Crystal, Space group, System, Method, Remark, Result
B33 HfPt, "Cmcm, no. 63", -, r2SCAN, -, lattice constant a 3.389 Å; lattice constant b 10.31 Å; lattice constant c 4.272 Å
MgZn6Te7, R3m, "neutral Te-on-Zn antisite (site 6 of 6), 42-atom cell", ωB97X, -, computed widest gap near the Fermi level 5.463 eV; computed gap between filled and empty levels 5.463 eV
Mo3Ir2Cu3, "R32, no. 155", "neutral vacancy on the Ir sublattice (V(Ir)), supercell size: 32 atoms", SOGGA, -, density of states within about 0.4 eV of the Fermi level 0.736 states/eV per atom
Sc6PAs5, "C2/m, no. 12", "(010) surface plane, 17.1 Å thick film", r²SCAN+D3(BJ), -, surface energy 1.71 J/m²
TiReMoS3Se3, "Cm, no. 8", -, PET-OMAD-S (machine-learned potential), doubtful: it includes the strain energy of another functional's geometry, energy of formation -0.83 eV per atom
NbCrP, "P31m, no. 157", "As substituting for P (As(P)) (next to 6 Cr and 3 Nb), on 1 of 9 sublattice sites", LDA, doubtful: it includes the strain energy of another functional's geometry, substitution energy 1.13 eV
HfZrTi2Se8, -, "S substituting for Se (next to 2 Ti and 1 Zr) in a sheet, 1 in 32", r2SCAN, -, lattice constant a 7.363 Å; lattice constant b 12.76 Å; height between the outermost atoms 3.136 Å; mean distance from the doped site to its 3 nearest neighbours 2.476 Å; change in area per atom -0.236 %
Co7Ni2, "P-31m, no. 162", "neutral vacancy on the Ni sublattice (V(Ni)), supercell size: 27 atoms", PBEsol+DMFT, -, largest lasting moment of a d shell in the paramagnet 1.160 μB; largest instantaneous moment of a d shell 1.718 μB
CoGe2, "I4/mcm, no. 140", "(101) surface plane, 5.6 Å thick film", r2SCAN, -, work function 4.68 eV
YAlSi2, "P-3m1, no. 164", -, r²SCAN+SOC, doubtful: it includes the strain energy of another functional's geometry, energy of formation -0.50 eV per atom
YNi11Si, "C2/m, no. 12", "neutral Si antisite on the Ni site (Si(Ni)) (next to 12 Ni, 1 Si and 1 Y), 26-atom supercell, elemental reference states", r2SCAN, doubtful, defect formation energy -1.25 eV
Li12BiSb3, "Imm2, no. 44", -, PBEsol, -, mean electron mass 0.27 electron masses